Compound  Symmetry  Method  Result
V2Ac2LaN6  C2/m  r2SCAN meta-GGA  formation enthalpy -1.5 eV/atom
Y2Ni2O7  Imma  r2SCAN meta-GGA  mass per unit volume 5.77 g/cm^3; decomposition energy ΔE_d (compound minus competing phases) 65 meV/atom; energy of cohesion 5.63 eV/atom